PBEsol run on Cd2HgO3 [R-3m], Au substituting for Cd, 1 in 8 finished: density of states within about 0.4 eV of the Fermi energy = 0.115 states/eV per atom
r2SCAN run on L12 Rh3Ta [No. 221], Cd-for-Rh substitution, 1 out of 24 finished: density of states within about 0.4 eV of the Fermi energy = 0.559 states/eV per atom
rMS-RPBEl run on cubic CZr, Br-for-C substitution, 1 out of 16 finished: density of states within about 0.4 eV of the Fermi energy = 0.223 states/eV per atom
LDA run on HfS2SeTe3Zr2 [No. 8] finished: density of states within about 0.4 eV of the Fermi energy = 0.251 states/eV per atom
r2SCAN+D3(BJ) run on CaY2ZrP4 [P2/m], neutral Y vacancy (site 2 of 2), 32-atom cell finished: density of states within about 0.4 eV of the Fermi energy = 0.356 states/eV per atom
r2SCAN+rVV10 run on MgNNiRh2 [No. 123], neutral N monovacancy, periodic cell with 30 atoms finished: density of states within about 0.4 eV of the Fermi energy = 0.709 states/eV per atom
r2SCAN-L run on CN4Ti8 [No. 166], neutral Ti monovacancy (4-fold site), periodic cell with 26 atoms finished: density of states within about 0.4 eV of the Fermi energy = 0.523 states/eV per atom
r2SCAN+rVV10 run on Pd4Sr2Zn5 [No. 69], Mg-for-Zn substitution (site 3 of 3), 1 out of 15 finished: density of states within about 0.4 eV of the Fermi energy = 0.342 states/eV per atom
HSE06 run on AgCd3Pt [No. 8] finished: density of states within about 0.4 eV of the Fermi energy = 0.242 states/eV per atom, ΔE_mix vs. I4/m PtAg4 and I4/m PtCd4 = -62.34 meV per atom
PBEsol run on AgCuIn4 [Cccm] finished: density of states within about 0.4 eV of the Fermi energy = 0.351 states/eV per atom
HISS run on TaVMo8Si6 [C2], neutral V-on-Si antisite (next to 8 Mo and 2 Si), 32-atom cell finished: density of states within about 0.4 eV of the Fermi energy = 0.482 states/eV per atom
HSE06 run on NTi2Zn [No. 194], Mo-for-Zn substitution, 1 out of 8 finished: density of states within about 0.4 eV of the Fermi energy = 0.442 states/eV per atom
HSE03 run on IrNbNi4 [No. 216], neutral antisite Ir on the Nb sublattice, periodic cell with 24 atoms finished: density of states within about 0.4 eV of the Fermi energy = 0.449 states/eV per atom, spin polarisation in the vicinity of the Fermi level = -15.26 %, total spin moment per cell = 12.39 Bohr magnetons, largest atomic spin magnetic moment = 0.779 Bohr magnetons
r2SCAN run on C5Ti8 [No. 166], Ir-for-Ti substitution (3-fold site), 1 out of 16 finished: density of states within about 0.4 eV of the Fermi energy = 0.492 states/eV per atom
HSE12s run on GaIr2Zn [No. 225], neutral Ir monovacancy, periodic cell with 32 atoms finished: density of states within about 0.4 eV of the Fermi energy = 0.249 states/eV per atom
PBEsol run on Al2Co4NiPt [No. 12] finished: density of states within about 0.4 eV of the Fermi energy = 1.110 states/eV per atom, spin polarisation in the vicinity of the Fermi level = -52.77 %, largest atomic spin magnetic moment = 1.350 Bohr magnetons
HSE06 run on L12 Co3V, Ge-for-vanadium substitution, 1 out of 8 finished: density of states within about 0.4 eV of the Fermi energy = 0.292 states/eV per atom
r2SCAN+rVV10 run on YFePd6 [P4/mmm] finished: density of states within about 0.4 eV of the Fermi energy = 0.614 states/eV per atom, spin polarisation in the vicinity of the Fermi level = -17.54 %, largest atomic spin magnetic moment = 3.631 Bohr magnetons
r2SCAN run on Ca2Ge4NiPt3 [No. 115], neutral Ge monovacancy (site 2 of 3), periodic cell with 30 atoms finished: density of states within about 0.4 eV of the Fermi energy = 0.523 states/eV per atom
r2SCAN run on AlCTi2 MAX phase finished: density of states within about 0.4 eV of the Fermi energy = 0.368 states/eV per atom
r2SCAN+rVV10 run on Ni9Sc2V [No. 123] finished: density of states within about 0.4 eV of the Fermi energy = 0.670 states/eV per atom
r2SCAN run on AlInSc [No. 187], neutral Al monovacancy, periodic cell with 36 atoms finished: density of states within about 0.4 eV of the Fermi energy = 0.444 states/eV per atom
GAM run on Mg4AgAu5InHg [P2/m] finished: density of states within about 0.4 eV of the Fermi energy = 0.267 states/eV per atom, ΔE_mix vs. P2/m Mg4Ag6InHg and P2/m Mg4Au6InHg = -7.174 meV per atom
PBEsol run on Cu2HgGeSe2Te2 [Fmm2], neutral Se-on-Ge antisite, 32-atom cell finished: density of states within about 0.4 eV of the Fermi energy = 0.205 states/eV per atom